Computed values

crystal	system	method	remark	energy of dissociation at 0 K [eV]
the gas-phase dissociation Si(OMe)3(Me-amd)⁺ → Si(OMe)3 + Me-amd⁺ (rearranged)	Me-amd: N,N'-dimethylacetamidinato	ωB97M-V//ωB97X-D3(BJ)	not checked against measurements	5.13